Simulation summary

r2SCAN with HSE06 band edges gives a platinum-for-gallium substitution in ordered Ga₀.₂₅Al₀.₇₅P [P4̄3m] (ordered phase of the alloy) (remark: a charge may not be stable) a highest stable charge state of 2 e.

DD-RSH-CAM predicts that a nickel-for-hafnium substitution in 1T-hafnium disulfide (remark: this method missed its lab check) has a highest stable charge state of 0.00 e and a lowest stable defect charge state of -2 e.

HSE06 predicts that an yttrium-for-antimony substitution in stibnite antimony trisulfide (Wyckoff position 4c, coordinated by 5 S at an average distance of 2.70 Å) (remark: a lower state may be missing; a further charge may be stable) has a highest stable charge state of 2 e and a lowest stable defect charge state of -2 e.

r2SCAN with HSE06 band edges gives an antimony-for-zinc substitution in ordered Mg₀.₂₅Zn₀.₇₅Se [P4̄3m] (ordered phase of the alloy) a highest stable charge state of 2 e and a lowest stable defect charge state of -1 e.

DD-RSH-CAM predicts that Mo on Mg's site in Mg3CdTe4 [P-43m] (an ordered alloy) has a highest stable charge state of 2 e and a lowest stable defect charge state of -1 e.

DD-RSH-CAM gives a boron-for-zinc substitution in ordered Mg₀.₅Zn₀.₅Se [P4̄m2] (ordered phase of the alloy) (remark: this method missed its lab check) a highest stable charge state of 1 e and a lowest stable defect charge state of -1 e.

HSE06 gives Re on Al's site in YAG (Y3Al5O12) [Ia-3d] (on the 16a site with 6 O neighbours at a mean 1.92 Å) (remark: the carriers may be the host's own; a charge may not be stable) a highest stable charge state of 4 e.

r2SCAN with HSE06 band edges predicts that Cd on Hf's site in HfSiO4 [I41/amd] (remark: a further charge may be stable) has a highest stable charge state of 0.00 e and a lowest stable defect charge state of -2 e.

HSE06 gives a silicon-for-arsenic substitution in ordered AlSb₀.₅As₀.₅ [P4̄m2] (ordered phase of the alloy) (remark: not checked against measurements) a highest stable charge state of 0.00 e and a lowest stable defect charge state of -1 e.

DD-RSH-CAM gives C on In's site in InAlP2 [P-4m2] (remark: this method missed its lab check) a highest stable charge state of 1 e and a lowest stable defect charge state of -1 e.

HSE06 gives Ir on Ga's site in CuAu-ordered GaAlAs2 [P-4m2] (an ordered alloy) (remark: a charge may not be stable) a highest stable charge state of 2 e.

HSE06 gives Ag on In's site in In3AlAs4 [P-43m] (an ordered alloy) a highest stable charge state of 0.00 e.

DD-RSH-CAM gives interstitial ruthenium in ordered AlSb₀.₁₂₅As₀.₈₇₅ [F4̄3m] (ordered phase of the alloy) (remark: a lower state may be missing; a charge may not be stable; this method missed its lab check) a highest stable charge state of 2 e.

r2SCAN with HSE06 band edges gives Na on Dy's site in Dy2O3 [Ia-3] (on the 8a site with 6 O neighbours at a mean 2.28 Å) (remark: a further charge may be stable) a highest stable charge state of 0.00 e and a lowest stable defect charge state of -2 e.

HSE06 predicts that a carbon-for-gallium substitution in luzonite-type Ga₀.₇₅Al₀.₂₅As (ordered phase of the alloy) (remark: this method missed its lab check) has a highest stable charge state of 1 e and a lowest stable defect charge state of -1 e.

DD-RSH-CAM gives a rhenium-for-zirconium substitution in ordered Hf₀.₅Zr₀.₅O₂ [P2₁] (ordered phase of the alloy) (remark: a further charge may be stable) a highest stable charge state of 3 e and a lowest stable defect charge state of -5 e.

DD-RSH-CAM predicts that a nitrogen-for-oxygen substitution in rhombohedral barium titanate (remark: a further charge may be stable; this method missed its lab check) has a highest stable charge state of 5 e and a lowest stable defect charge state of -1 e.

DD-RSH-CAM gives a carbon-for-tantalum substitution in Aurivillius-phase strontium bismuth tantalate [Cmc2₁] (remark: this method missed its lab check) a highest stable charge state of 3 e and a lowest stable defect charge state of -1 e.

r2SCAN+rVV10 with HSE06 band edges gives a sodium-for-bismuth substitution in rhombohedral bismuth telluride (remark: a further charge may be stable; this method missed its lab check) a highest stable charge state of 0.00 e and a lowest stable defect charge state of -2 e.

r2SCAN with HSE06 band edges predicts that a tungsten-for-zinc substitution in ordered ZnSe₀.₂₅S₀.₇₅ [P4̄3m] (ordered phase of the alloy) (remark: a further charge may be stable) has a highest stable charge state of 2 e and a lowest stable defect charge state of -1 e.

DD-RSH-CAM gives interstitial manganese in α-arsenic triselenide (remark: a lower state may be missing; a further charge may be stable; this method missed its lab check) a highest stable charge state of 2 e.

r2SCAN+rVV10 with HSE06 band edges gives interstitial tungsten in ordered Ga₀.₅Al₀.₅Sb [P4̄m2] (ordered phase of the alloy) (remark: a lower state may be missing; a charge may not be stable) a highest stable charge state of 2 e.

DD-RSH-CAM predicts that an indium-for-zirconium substitution in monoclinic zirconia [P2₁/c] (remark: a further charge may be stable; this method missed its lab check) has a highest stable charge state of 1 e and a lowest stable defect charge state of -1 e.

HSE06 predicts that a substitutional sodium impurity in diamond cubic silicon [Fd3̄m] (remark: a charge may not be stable) has a highest stable charge state of 2 e.